Computed values

crystal	system	functional	length of the new Ti-P bond in the product [Å]	length of the new N-In bond in the product [Å]
clean InP(110)	reaction Ti(NMe2)4 → Ti(NMe2)3* + NMe2* (dissociative adsorption), surface cell area 1.47 nm²	r2SCAN+rVV10	2.56	2.10